Calculated properties

- cubic HfNi2 intermetallic (space group #227), with the lattice vectors of HfW2: DFT-PBEsol largest local spin magnetic moment μ_spin 0.000 μB